We ran HSE06 on KLi2BAs2 (I4/mmm) and found that its calculated least direct gap is 2.03 eV. We ran r²SCAN+rVV10 on CsI2F (P4/mmm) and found that its calculated least direct gap is 1.54 eV. When K2PtCl6-type thallium zirconium chloride is calculated with HSE06, the calculated least direct gap is 4.75 eV. We ran HSE06 on Nb2NClF6 (Pma2) and found that its calculated least direct gap is 2.66 eV. When Al4Ga2O9 (C2/c) is calculated with HSE06, the calculated least direct gap is 6.37 eV. We ran HSE06 on KGeF3 (R3m) and found that its calculated least direct gap is 5.59 eV. When ZrCu2TeI4 (I4) is calculated with r²SCAN+rVV10, the calculated least direct gap is 1.05 eV. We ran r²SCAN on LiTlMg2Te3 (P3m1) and found that its calculated least direct gap is 2.51 eV. When TlCs2I3 (P-3m1) is calculated with HSE06, the calculated least direct gap is 4.12 eV. We ran HSE06 on Mg2CuI5 (Cmcm) and found that its calculated least direct gap is 3.62 eV. We ran HSE06 on Ca2LiNTe (P4/mmm) and found that its calculated least direct gap is 1.31 eV. When Mg6SbAsN2 (P4/mmm) is calculated with HSE06, the calculated least direct gap is 1.89 eV, the calculated band gap with spin-orbit coupling is 1.67 eV and the energy above competing phases is 4 meV/atom. When rubidium indium diselenide (RbInSe2) (P4_12_12) is calculated with r²SCAN+rVV10, the calculated least direct gap is 1.95 eV. When ZnCs2F4 (Pnma) is calculated with r²SCAN, the calculated least direct gap is 5.75 eV. When Rb2KTeO3F (Cm) is calculated with LDA, the calculated least direct gap is 3.93 eV. When Cs2H6TeO6Cl2 (P2_1/c) is calculated with HSE06, the calculated least direct gap is 5.21 eV.